DFT results

HSE06 run on TlSe-type In₀.₅Ga₀.₅Se, (100) surface plane, slab thickness = 4.1 Å finished: computed band gap = 0.36 eV
PET-MAD-S 1.6 (machine-learned potential) run on hexagonal GaSrSi in No. 187, In(Ga) center, substitution level 1/8 finished: substitutional energy = 0.53 eV
HSE06 run on monoclinic Nb₈Ta₃ in No. 12, V(Nb)⁰ center (next to 7 Nb and 1 Ta), 33-atom host supercell finished: DOS near EF (about ±0.4 eV) = 1.113 states/eV per atom
r2SCAN run on Pd6CuIn5 in C2/m, neutral Cu-on-In antisite (site 1 of 3), 24-atom cell finished: DOS near EF (about ±0.4 eV) = 0.363 states/eV per atom